DFT results

Within hybrid DFT (HSE06), a film, in (100) orientation, of SrAu5Zn (about 11 Å thick, with Ag for the outermost Au) is found to have a theoretical band-gap energy of 0.00 eV. Within MVS, TaWMo2Ge4Si4 in Imm2 is found to have a theoretical band-gap energy of 0.00 eV. A film, in (110) orientation, of Mg8La (about 14 Å thick ({100} on the underlying cubic axes), with Cd for the outermost Mg) was studied in DFT-PBEsol, where its theoretical band-gap energy equals 0.00 eV. HfTiZr2S8 in C2 was studied in HSE06+D3, where its theoretical band-gap energy equals 1.46 eV. Within HSE03, a (11-20)-oriented hexagonal Ca5ZnPb3 surface in No. 193 (9.4 Å film) is found to have a theoretical band-gap energy of 0.00 eV. a (10-10)-oriented hexagonal NaGeSb surface in No. 186 (3.5 Å film) was studied in hybrid DFT (HSE06), where its theoretical band-gap energy equals 1.00 eV. Within BEEF-vdW, hexagonal ScPd2Ga in No. 194 is found to have a theoretical band-gap energy of 0.00 eV. The (100) surface of ScNbSi in I4/mmm (5.7 Å film) was studied in HISS, where its theoretical band-gap energy equals 0.00 eV. orthorhombic plutonium triiodide in No. 63 was studied in rVV10+U, where its theoretical band-gap energy equals 1.29 eV. cubic HfAu2Zn in No. 225 was studied in WC, where its theoretical band-gap energy equals 0.00 eV. The (0001) surface of MoIr3 in P63/mmc (4.4 Å film) was studied in DFT-PBEsol, where its theoretical band-gap energy equals 0.00 eV. Within r²SCAN+rVV10, the (010) surface of Sc2ZrNiAu2Al3 in Amm2 (12.5 Å film) is found to have a theoretical band-gap energy of 0.00 eV.